Calculated properties

[r2SCAN on HSE06 geometries] ordered Hf0.5Zr0.5O2 [Pc, monoclinic], Al–H defect pair (Al_Hf–H_i), polar orthorhombic phase, Hf and Zr in alternate (001) planes, charge -1, spin 1/2, about C1 symmetry, nucleus: Zr with 7 O at 2.07 to 2.25 Å, 3.54 Å from the atom with the most spin (remark: hardly checked against measurements for such a metal; this charge is never the stable one; the orbital term is left out, and may be large; the isotropic part lacks core polarization; in a test radical the isotropic part was over 25% off the all-electron value): b(⁹¹Zr) (axial hf coupling, A∥ = a + 2b) = 1.47 MHz
[PBEsol on HSE06 geometries] monoclinic O2Zr, C–Y defect pair (C_O–Y_Zr), charge 0, spin 1/2, on the O site with 3 Zr at a mean 2.09 Å, about C1 symmetry, nucleus: Zr with 7 O at 2.04 to 2.28 Å, 3.17 Å from the atom with the most spin (remark: the isotropic part lacks core polarization): b(⁹¹Zr) (axial hf coupling, A∥ = a + 2b) = -2.35 MHz
[DD-PBE0 on HSE06 geometries] O4SiZr [I4_1/amd, tetragonal], P–P defect pair (P_Si–P_Si), charge +1, spin 1/2, about Cs symmetry, nucleus: Zr with 8 O at 2.18 to 2.37 Å, with the most spin (remark: hardly checked against measurements for such a metal; this charge is never the stable one; the orbital term is left out, and may be large; the isotropic part lacks core polarization): b(⁹¹Zr) (axial hf coupling, A∥ = a + 2b) = 27.9 MHz
[r2SCAN on HSE06 geometries] monoclinic HfO2 [P2_1/c, monoclinic], Zr–N defect pair (Zr_Hf–N_i), charge +2, spin 1/2, about C1 symmetry, nucleus: Zr with 7 O at 2.07 to 2.29 Å and 1 N at 2.40 Å, part of the defect, 2.4 Å from the atom with the most spin (remark: the isotropic part lacks core polarization; in a test radical the isotropic part was over 25% off the all-electron value): b(⁹¹Zr) (axial hf coupling, A∥ = a + 2b) = 0.67 MHz